[r2SCAN+rVV10 with HSE06 band edges] Cu3Au-type HfIr3(100)/tetragonal CdZnTe2(001) [zincblende (100)] stack (remark: this method failed a lab check: a barrier's change between two metals on one substrate): electron barrier = 1.05 eV, hole barrier = 0.482 eV
[r2SCAN+rVV10 with HSE06 band edges] cubic ScPt(110)/perovskite NdGaO3(001) stack (remark: this method failed a lab check: a barrier's change between two metals on one substrate; 4f levels left out): electron barrier = 1.77 eV, hole barrier = 3.91 eV
[r2SCAN with HSE06 band edges] CoSi on a CdTe(001) substrate (remark: this method failed a lab check: a barrier's change between two contacts on one III–V crystal; this method failed a lab check: a barrier's change between two nitrides or other such compounds on Si or Ge): electron barrier = 0.382 eV, hole barrier = 0.861 eV
[r2SCAN with HSE06 band edges] TaN on an InP(110) substrate (remark: this method failed a lab check: a barrier's change between two contacts on one III–V crystal; this method failed a lab check: a barrier's change between two nitrides or other such compounds on Si or Ge): electron barrier = 0.289 eV, hole barrier = 1.05 eV
[r2SCAN+rVV10 with HSE06 band edges] Ni(111) on Hf-ended SrHfO3(010) (orthorhombic perovskite structure): electron barrier = 2.74 eV
[r2SCAN+rVV10 with HSE06 band edges] CuAu(101)/Al2O3(01−12) (corundum type): electron barrier = 4.27 eV
[r2SCAN with HSE06 band edges] Gd on an InGaP2(001) substrate (remark: this method failed a lab check: a barrier's change between two contacts on one III–V crystal; this method failed a lab check: a barrier's change between two nitrides or other such compounds on Si or Ge; 4f levels left out): electron barrier = 0.465 eV, hole barrier = 1.27 eV
[r2SCAN+rVV10 with HSE06 band edges] 1L-PdSe2 contacted by NiTe2 (remark: this method failed a lab check: a barrier's change between two contacts, against spectra): electron barrier = 0.942 eV, hole barrier = 1.30 eV
[r2SCAN+rVV10 with HSE06 band edges] Au(111)/HfO2(111) (baddeleyite type): electron barrier = 2.39 eV; vs measured: Au on HfO2: Schottky barrier for electrons = 3.7 eV (film, internal photoemission)
[r2SCAN+rVV10 with HSE06 band edges] pyrochlore Bi2Ru2O7(111)/hexagonal BN(0001) stack (remark: this method failed a lab check: a barrier's change between two metals on one substrate): electron barrier = 2.27 eV, hole barrier = 3.25 eV
[r2SCAN+rVV10 with HSE06 band edges] face-centered cubic Au(100)/rhombohedral Ba2PCl(10-14) stack (remark: this method failed a lab check: a barrier's change between two metals on one substrate): electron barrier = 0.577 eV, hole barrier = 1.24 eV
[r2SCAN with HSE06 band edges] ScSi on a GaSb(100) substrate (remark: this method failed a lab check: a barrier's change between two contacts on one III–V crystal; this method failed a lab check: a barrier's change between two nitrides or other such compounds on Si or Ge): electron barrier = 0.175 eV, hole barrier = 0.363 eV